According to PBEsol, Mn4AlSnC2 (11-20) (P-6m2, #187) (7.3 Å film) (remark: not the ground state) has an average nearest-neighbor distance of 2.087 Å, a distance between the top and bottom atomic planes of the slab of 7.014 Å and a shortest interatomic distance of 1.851 Å.
According to PBEsol, the (100) surface of InGaSSe (Pmn21) (9.7 Å film) has an average nearest-neighbor distance of 2.389 Å, a distance between the top and bottom atomic planes of the slab of 8.259 Å and a shortest interatomic distance of 2.182 Å.
According to HSE06, the (11-20) surface of Mg2Zn3S3Te2 (R3m) (8.2 Å film) has an average nearest-neighbor distance of 2.380 Å, a distance between the top and bottom atomic planes of the slab of 7.142 Å and a shortest interatomic distance of 2.255 Å.
According to r²SCAN, the (001) surface of Sr2Ga3 (Cmcm) (4.3 Å film) has an average nearest-neighbor distance of 2.717 Å, a distance between the top and bottom atomic planes of the slab of 2.288 Å and a shortest interatomic distance of 2.343 Å.